| crystal | space group | case | theory | remark | result |
|---|---|---|---|---|---|
| process InHBr(g) + e⁻ → InBr(g) + H⁺(g) + 2e⁻ | - | - | PBE0-D3(BJ)//ωB97X-D3(BJ) | not checked against measurements | thermochemical threshold energy at 0 K 14.45 eV |
| thermal ALD of ruthenium films on Ru(10$\bar{1}$5) from the trimethylenemethane complex Ru(tmm)(CO)$_3$ with H$_2$ as the second reactant | - | doses: 10 Pa for 2 s then 100 Pa for 10 s, with 5 s purges, tmm: trimethylenemethane | a mean-field microkinetic model on optB88-vdW//rev-vdW-DF2 (worse than guessing on published processes) | this model missed its lab check; every site acts as a step edge in the model; the precursor already loosens a ligand as it lands; the model has no sink for the precursor's carbon, so any that stays limits growth; self-limited growth, with solid C favoured | net Ru growth per cycle (200 °C) 0.18 atoms/nm²; net Ru growth per cycle (300 °C) 0.91 atoms/nm²; net Ru growth per cycle (400 °C) 0.74 atoms/nm² |
| Al | Fm$\bar{3}$m | randomly distributed P_Al substitutional defects, concentration of 12.0 per 100 host sites | DFT-PBEsol | - | root-mean-square displacement of the atoms from their lattice sites 0.21 Å; largest principal strain against the perfect crystal at equal volume (in any cell, uncertain by up to 2 points) 1.4 % |
| GaEt3 adsorbed on amorphous Si3N4 with 4.3 NH2 and 4.3 NH per nm² | - | coverage 0.86 per nm², intact | r²SCAN+rVV10 | one small patch, and a learned potential made the glass; the surface is metastable, as it has a lower form | net Bader charge on the adsorbate -0.11 e; vacuum level shift on adsorption 0.78 eV |
| InMe3 adsorbed on Si0.5Ge0.5(100), with OH on each dimer's Si and H on its Ge, on alternate sides of the row | - | coverage 0.82 per nm², reacted: split into InC2H6 (on Ge and O) and CH3 (on Si), 1 In-C bond opened | r²SCAN+rVV10 | not checked against measurements; one random arrangement of the alloy; other products may be lower | reactive adsorption energy from the gas (negative if exothermic) -1.43 eV |
| bare TiN(100) versus amorphous SiO$_2$ with 4.1 OH per nm² | - | initial uptake of dicarbonyl(methylcyclopentadienyl)(nitrosyl)molybdenum after the inhibitor butanethiol (100 Pa; a full layer wherever it stays), precursor pressure at the surface 10 Pa | transition-state theory on optB88-vdW//r²SCAN+rVV10 (no better than guessing on published processes) | r2SCAN+rVV10 missed its lab check on sticking probabilities; first steps on ideal surfaces, not a film's selectivity; one patch of a glass that a learned potential made; the limits are for a further step that takes 1 s or no time; the slab has a lower form; this approach missed its lab check on selectivity; uptake on TiN(100) may be too low | lower limit of log10 of the uptake rate on TiN(100) over that on SiO2 (150 °C) -53.6; upper limit of log10 of the uptake rate on TiN(100) over that on SiO2 (150 °C) -42.5 |
| a-HfSiO$_4$ | - | one Kr atom, single-cell bottleneck in a ring containing 1 hafnium, 5 silicon and 6 oxygen atoms, center-to-nearest-atom distance 1.86 Å in the pristine glass, closest approach 2.58 Å between Kr and O | transition-state theory on r²SCAN+rVV10 | not checked against measurements; a learned potential made the glass; uncertain by an order of magnitude or more; a real film may be far more permeable | log10 of the permeability in mol/(m s Pa) (that cell's, dilute gas, 25 °C) -65.0; log10 of the permeability in mol/(m s Pa) (that cell's, dilute gas, 200 °C) -46.3; log10 of the permeability in mol/(m s Pa) (that cell's, dilute gas, 400 °C) -36.9; log10 of the permeability in mol/(m s Pa) (that cell's, dilute gas, 900 °C) -27.3 |
| zincite (ZnO) | - | bismuth-on-zinc substitution, lowest formation energy configuration for each q | HSEsol | not checked against measurements | lowest principal value of the elastic dipole (positive if it expands the crystal) (charge +1, Fermi level at the valence band top) 13.2 eV; middle principal value of the elastic dipole (positive if it expands the crystal) (charge +1, Fermi level at the valence band top) 14.6 eV; highest principal value of the elastic dipole (positive if it expands the crystal) (charge +1, Fermi level at the valence band top) 14.6 eV |